Simulation summary

| Compound | Space group | Case | Theory | Result |
|---|---|---|---|---|
| trigonal W2S3Se | P3m1 | - | LDA | direction-averaged hole mass m_h (harmonic mean) 0.742 m_0 |
| hexagonal CrIn2TiO6 (chromium indium titanium oxide) | P-6m2 | - | LDA | net magnetization 0.30 μB/atom |
| orthorhombic YbSi (ytterbium silicide) | Cmcm | -0.8% uniaxial deformation along [100] | r²SCAN | average volume per atom 22.8 Å³ per atom |
| rhombohedral Cd2SeTe | R-3m | - | PBEsol | average volume per atom 24.6 Å³ per atom |